compound & system & functional & remark & electron capture cross section by direct multiphonon emission at room temperature for the defect in charge state 0 [cm²] \\
\hline
m-hafnium oxide & Pb$_{Hf}$ defect, spin magnetic moments of 0 and 1 μB in charge states 0 and -1, respectively & r²SCAN + one-dimensional multiphonon theory with HSE06 coupling & one charge is never the lowest (negative U); such values missed their lab check badly, and real capture can be far faster & 1.1e-16 \\